Calculated properties

Formula, Case, Theory, Remark, Result
gas-phase dissociative electron attachment e⁻ + SbH2Ph → SbHPh + H⁻, -, B2GP-PLYP-D3(BJ)//ωB97X-D3(BJ), not checked against measurements, minimum energy thermochemically required for the reaction at 0 K 2.15 eV
amorphous SiO2 with 4.1 OH/nm², "reaction [CHO2]* + MoCl5 → Cl* + [CHO2]MoCl4 at a full inhibitor layer of HCOOH (bound by HCOOH + OH* → CHO2* + H2O; 4.1 per nm²), lateral cell area 1.45 nm², under 10 Pa of gas", transition-state theory on r²SCAN+rVV10, not checked against measurements; an unconfirmed saddle; one patch of a glass that a learned potential made; the slab has a lower form; with estimated vibrations, "common logarithm of the net per-site reaction rate in s⁻¹ at 250 °C, competition from other reactions ignored -3.6; common logarithm of the net per-site reaction rate in s⁻¹ at 400 °C, competition from other reactions ignored -3.0; common logarithm of the net per-site reaction rate in s⁻¹ at 550 °C, competition from other reactions ignored -2.5"
gas-phase dissociative electron attachment e⁻ + SH(NEtMe) → SH + NEtMe⁻, -, PBE0-D3(BJ)//ωB97X-D3(BJ), not checked against measurements, minimum energy thermochemically required for the reaction at 0 K 1.92 eV
the Σ51 (551)[1-10] symmetric tilt grain boundary in bcc Mo, -, r2SCAN, this method missed its lab check, GBE 1.795 J m-2; interface excess volume per area 0.21 Å
bare monoclinic HfO2(-111), "band of the symmetric N-C stretch of CH3 bonded to N (mixed with the rock of CH3 bonded to N; one mode per cell) at the reacting site after the step SiMe3(NMe2) → SiMe3* + NMe2*, 1.3 nm² cell", PBEsol, not checked against measurements; the product may have lower forms, surface-normal component of the infrared intensity per cell 16 km/mol
amorphous InGaZnO4, "Ga atom (bonded to 4 O; 3.74 Å from the defect) at an O vacancy (charge +2; the missing O was bonded to 3 In and 1 Ga; nearest metals In at 2.2 Å, Ga at 2.2 Å, In at 2.4 Å, In at 2.9 Å and Zn at 3.5 Å)", r2SCAN, such values missed their lab check; a learned potential made the glass, ⁷¹Ga NMR quadrupolar coupling parameter C_Q 9.8 MHz; electric field gradient asymmetry parameter 0.57
NH3 adsorbed on bare Ta(110), "coverage 0.81 per nm², intact", RPBE, the same calculation in r2SCAN+rVV10 missed its lab check, adsorbate binding energy Eb (more negative = stronger binding) -0.70 eV
P at the Σ3(111)[1-10] symmetric tilt CTB of fcc Ir, "substitutional solute on the Ir site, 5.21 atoms nm⁻²", PBEsol+SOC + Landauer transport, the same calculation in r2SCAN missed its lab check on pure metals' clean boundaries; may not be converged, RA_doped − RA_clean 0.505 fΩ m²; Sharvin-corrected specific resistance 0.643 fΩ m²; average electron reflection coefficient 53.9 %; area-normalized Landauer conductance 0.8380 ×10¹⁵ S/m²
CH2CH adsorbed on Al/Ni-terminated NiAl(110) precovered with 6.4 Al(CH3) per nm², 0.94 nm² cell, rev-vdW-DF2, "this method missed its lab check on clean surfaces; the layer rearranges into a higher form than its reference, and a lower one may exist", "E_f (vs. CH4(g), H2(g)) 3.00 eV; ΔE_ads relative to the clean surface (positive = weaker adsorption) 0.62 eV"
"Si(100)-(2×1):H,OH with one of each on every dimer and all OH along the same edge of the row", "Cl atom (in Cl2Hf; bonded to Hf; one of 2 alike) of the adsorbed product of the step O-H* + O-HfCl3* → (O)2HfCl2* + HCl (earlier: HfCl4 binds at O-H and loses Cl as HCl), adsorption density 0.85 nm⁻²", HSE06 ΔSCF on r²SCAN+rVV10 geometries, "its lab check passed, but had no case like this; the product may have lower forms", "Cl 2p3/2 binding energy (referenced to the vacuum level of the adsorbate-free surface, calibrated to one measured line) 204.08 eV"
breakup of surface-bound TiNCl into an adsorbed TiN fragment and one chlorine adatom on the nitrogen/titanium-terminated (100) face of TiN, -, optB88-vdW//rev-vdW-DF2, this method puts whole depositions too far uphill, "energy change of the surface reaction, each species adsorbed on its own 1.04 eV"
w-GaN:La with La at 8.33% of cation sites, "(0001) film, biaxial strain ε = +2%, one quasi-random cation arrangement in a Ga44La4N48 cell", r2SCAN, the same calculation in r2SCAN+rVV10 missed its lab check, "ion-clamped dielectric constant perpendicular to c 5.98; ε∞,∥ 5.96"
O vacancy near the amorphous HfO2/amorphous InGaZnO4 interface, "6.7 Å into the amorphous InGaZnO4 from interface 2, total charge 0, reaction: the O vacancy + H2 → 2 H on its cations", r²SCAN+rVV10, one path at one site in one model; may include a change elsewhere in the stack; not checked against measurements, relative energy of the transition state (zero: separated neutral site and H2 gas molecule) 1.32 eV
a free-standing (101) film of 2 cation layers cut from anatase (I41/amd) TiO2, bare, r²SCAN+rVV10, not checked against measurements, γ_surf (mean of both faces) 0.77 J m-2; magnitude of the vacuum-level offset between the two faces 0.00 eV
gaseous Si(CF3), name: (trifluoromethyl)silicon, B2GP-PLYP-D3(BJ)//ωB97X-D3(BJ), -, adiabatic electron affinity Eea 1.81 eV
reaction Ru(CH2CHCHCH2)(PhEt)(g) + 4 NH3(g) → Ru(s) + PhEt(g) + 4 HCN(g) + 7 H2(g), PhEt: ethylbenzene, rev-vdW-DF2, "this method missed its lab check, putting depositions too far uphill", "electronic energy change of the reaction, ΔE 7.26 eV; free energy change of the reaction at 200 °C, 1 bar of each gas 1.11 eV; free energy change of the reaction at 300 °C, 1 bar of each gas 0.15 eV; free energy change of the reaction at 400 °C, 1 bar of each gas -0.82 eV"